{"compound": "RbTlF2", "space_group": "Amm2, orthorhombic", "method": "PBEsol", "formation energy [eV per atom]": -2.1}
{"compound": "Hg6S2SeTe3", "space_group": "P3m1", "method": "PET-OMat-S (machine-learned potential)", "shear modulus (Hill average) [GPa]": 13.19, "Young's modulus (Hill average) [GPa]": 35.46, "elastic constant C11 [GPa]": 60.11, "elastic constant C12 [GPa]": 27.54, "elastic constant C13 [GPa]": 24.74, "elastic constant C33 [GPa]": 67.26}
{"compound": "Ba3FeTa2O9", "space_group": "P-3m1", "method": "PBEsol", "magnetic moment [μB per atom]": 0.3}
{"compound": "NbMo6", "space_group": "Fmmm, orthorhombic", "method": "PBEsol", "density of states within about 0.2 eV of the Fermi level [states/eV per atom]": 0.532, "shear modulus (Hill average) [GPa]": 115.6, "Young's modulus (Hill average) [GPa]": 302.8, "Poisson's ratio (Hill average)": 0.309, "longitudinal speed of sound in a polycrystal [km/s]": 6.420, "transverse speed of sound in a polycrystal [km/s]": 3.372}
{"compound": "In2Se (diindium selenide)", "space_group": "P-3m1, trigonal", "method": "LDA", "remark": "doubtful", "mean Fermi velocity [10⁵ m/s]": 7.509}
{"compound": "Co3Cu5", "space_group": "P4/mmm, tetragonal", "method": "HSE12s", "density of states within about 0.2 eV of the Fermi level [states/eV per atom]": 0.331, "spin polarisation near the Fermi level [%]": -35.85, "largest spin moment on one atom [μB]": 2.413}
{"compound": "Ag3In2", "space_group": "Fddd, orthorhombic", "method": "TASK", "density of states within about 0.2 eV of the Fermi level [states/eV per atom]": 0.267}
{"compound": "TlNa4Cl5", "space_group": "Immm, orthorhombic", "method": "PET-OMAD-S+D3(BJ) (machine-learned potential)", "formation energy [eV per atom]": -1.7}
{"compound": "Heusler MnCo2Si", "space_group": "Fm-3m", "system": "-1.2% biaxial strain in the (001) plane", "method": "HSE06", "theoretical band gap [eV]": 0.0, "measured": "unstrained MnCo2Si (full-Heusler, Fm-3m): band gap = 0 eV (metallic, no gap)"}
{"compound": "ordered ScZrSe1.5S1.5", "space_group": "Pm, monoclinic", "method": "r2SCAN", "theoretical band gap [eV]": 0.0}
{"compound": "NaLiGeTeO6", "space_group": "R3, rhombohedral", "system": "ε_biax = +2% in the (0001) plane, all other strains zero", "method": "r2SCAN", "theoretical band gap [eV]": 3.5}
{"compound": "Rh4Ni2In2BC", "space_group": "I4/mmm, tetragonal", "method": "r2SCAN", "density of states within about 0.2 eV of the Fermi level [states/eV per atom]": 0.446}